Computed values

We ran rev-vdW-DF2 on CH2OH adsorbed on Ru(0001) precovered with 1.3 hfac per nm² (1.59 nm² cell, hfac: hexafluoroacetylacetonate) and found that its net Bader charge of the adsorbate is -0.16 e, its change in surface work function after adsorption is -0.20 eV and its highest adsorbate normal-mode frequency (harmonic approximation) is 3347 cm^-1.